Calculations on Pb2AsVO6 in P4/mmm with PBEsol yield a ρ of 8.938 g/cm3, a mean nearest-neighbour distance of 2.100 Å, a lattice parameter along the a axis of 3.866 Å, a lattice parameter c of 7.910 Å and a mean bond length between the As site and its 6 nearest neighbours of 1.945 Å.